| formula | space group | case | method | remark | result |
|---|---|---|---|---|---|
| Hf<sub>3</sub>Ge<sub>3</sub>N<sub>8</sub> | R3, #146 | - | DFT (PBE) | doubtful: it includes the strain energy of another functional's geometry | energy of formation -0.56 eV per atom |
| Sn<sub>3</sub>SSe<sub>5</sub> | - | nanosheet | DFT (PBE) | doubtful | electron affinity 5.22 eV |
| Ga5InN6 | P4/mmm | - | DFT (PBEsol) | - | elastic constant C44 176.0 GPa; Poisson's ratio (Hill average) 0.240; longitudinal speed of sound in a polycrystal 7.170 km/s; transverse speed of sound in a polycrystal 4.196 km/s; elastic Debye temperature 642.1 K |
| silver(I) tellurite (Ag<sub>2</sub>TeO<sub>3</sub>) | C2/m, #12 | [100] axis strained by -3%, remaining dimensions unchanged | DFT (PBE) | - | mean electron mass 0.87 electron masses |
| ZrTiSi2 | Pmn21 | -0.5% biaxial strain in the (001) plane | DFT (PBE) | - | volume 16.2 Å³ per atom |
| Ti<sub>3</sub>Nb<sub>3</sub>C<sub>4</sub> (titanium niobium carbide) | P-3m1, #164 | - | vdW-DF | - | density of states within about 0.2 eV of the Fermi level 0.476 states/eV per atom |
| Mo<sub>3</sub>N<sub>2</sub> (molybdenum nitride) | R-3m, #166 | - | PET-MAD-S 1.6 (machine-learned potential) | - | energy of formation -0.20 eV per atom |
| 1T-stannic selenide | P-3m1, #164 | uniaxial [1-100] strain of +1.5% | revPBE+D3(BJ) | without LO-TO splitting | top optical phonon 238 cm⁻¹ |
| Bi2FeNiO6 | R3 | - | PBE+U | - | lattice constant a 5.577 Å; lattice constant c 14.25 Å |
| elemental rhodium (Rh) | P6<sub>3</sub>/mmc, #194 | - | r2SCAN meta-GGA | doubtful | mean Fermi velocity 4.324 10⁵ m/s |
| Cu3NbS4 | P-43m | on the lattice of Cu3VS4 | DFT (PBEsol) | - | lowest optical phonon at the zone centre (negative if imaginary) 89.52 cm⁻¹; mean electronic relative permittivity 7.288; long-wavelength refractive index (mean over directions) 2.700; birefringence (extraordinary less ordinary index) 0.000 |
| InGaS<sub>2</sub> (indium gallium sulfide) | R3m, #160 | +2% (0001) biaxial strain | r²SCAN+D4 | - | mean electron mass 0.17 electron masses |
| antiperovskite Co<sub>3</sub>ZnN | - | - | PET-OMat-S (machine-learned potential) | - | volume 10.5 Å³ per atom |
| TaSiCSn | Pmm2, #25 | 7.5 GPa | DFT (PBE) | - | calculated band gap 0.00 eV |
| EuSr<sub>2</sub>WO<sub>6</sub> (europium strontium tungsten oxide) | P2<sub>1</sub>/c, #14 | - | PBE+U | - | volume 15.3 Å³ per atom |
| PdPtGe2 | Pmn21 | on the lattice of PdNiGe2 | DFT (PBE) | - | density of states within about 0.2 eV of the Fermi level 0.282 states/eV per atom |